Simulation summary

Compound; Symmetry; System; Method; Result
Ca2Sn2SbP; P4mm, No. 99; -; LAK; DOS near EF (about ±0.2 eV) 0.234 states/eV per atom
Nb8V; I4/mmm; -; LDA; DOS near EF (about ±0.2 eV) 1.454 states/eV per atom
Ru2O3 (ruthenium(III) oxide); C2/c, No. 15; -; HSE; DOS near EF (about ±0.2 eV) 0.269 states/eV per atom
SrLaZnIn intermetallic; F-43m, No. 216; -; r2SCAN+SOC; "DOS near EF (about ±0.2 eV) 0.544 states/eV per atom; average band velocity magnitude at EF 3.703 10⁵ m/s"
NbPt2 intermetallic; Immm, No. 71; (001) plane strained biaxially by +1.6%; r²SCAN; "DOS near EF (about ±0.2 eV) 0.571 states/eV per atom; average band velocity magnitude at EF 6.060 10⁵ m/s; E(ε) − E(0) 11.93 meV per atom; average in-plane stress (σxx + σyy)/2 (tensile > 0) 7.247 GPa"
ScSi2 (scandium disilicide); I4_1/amd, No. 141; -; GGA-PBEsol; "DOS near EF (about ±0.2 eV) 0.401 states/eV per atom; intraband plasma frequency ωp (isotropic average) 4.865 eV; bare in-plane plasma frequency ωp,ab 3.892 eV; free-carrier plasma energy in the c direction 6.381 eV; (ρλ)_avg over directions 13.84 10⁻¹⁶ Ω m²; product of resistivity and electron mean free path in the ab plane 19.39 10⁻¹⁶ Ω m²"
half-Heusler LiAlGe; -; -; revTPSS; DOS near EF (about ±0.2 eV) 0.033 states/eV per atom
NbCu intermetallic; Pmmn, No. 59; -; rSCAN; "DOS near EF (about ±0.2 eV) 0.542 states/eV per atom; average band velocity magnitude at EF 4.068 10⁵ m/s"
CdSnSTe; Pmm2, No. 25; -; GGA-PBEsol; "DOS near EF (about ±0.2 eV) 0.087 states/eV per atom; G_VRH 20.21 GPa; Young's modulus (Voigt–Reuss–Hill average) 51.41 GPa; VRH Poisson's ratio 0.272; polycrystalline longitudinal sound velocity 3.279 km s⁻¹; transverse wave speed cT in a polycrystalline solid 1.835 km s⁻¹"
SrNiAuZn intermetallic; R3m, No. 160; -; LDA; "DOS near EF (about ±0.2 eV) 0.452 states/eV per atom; average band velocity magnitude at EF 5.438 10⁵ m/s"
Ni5Pd intermetallic; R32, No. 155; -; GGA-PBEsol; "DOS near EF (about ±0.2 eV) 1.950 states/eV per atom; spin polarization near the Fermi level -83.45 %; G_VRH 76.33 GPa; Young's modulus (Voigt–Reuss–Hill average) 205.2 GPa; C11 341.3 GPa; C12 172.7 GPa"
SrPt2ZnCd intermetallic; I-4m2, No. 119; in the SrPt2ZnIn lattice; optPBE-vdW; DOS near EF (about ±0.2 eV) 0.391 states/eV per atom